Calculated properties

Q: What does PBEsol give for the Ti-V-Mo compound Ti₂VMo₂ (R3̄m, No. 166)?
A: The magnetic moment is 0.00 μ_B/atom.

Q: What does r2SCAN give for In₈Al(AsF₆)₇F₆ (R3̄, No. 148)?
A: The magnetic moment is 0.00 μ_B/atom.

Task: estimate the r²SCAN+rVV10 result for CdGeN2 (Pna21).
Answer: magnetic moment 0.00 μ_B/atom

Task: estimate the r2SCAN result for Ba₂BiInO₆ (barium bismuth indium oxide) (Fm3̄m, No. 225).
Answer: magnetic moment 0.00 μ_B/atom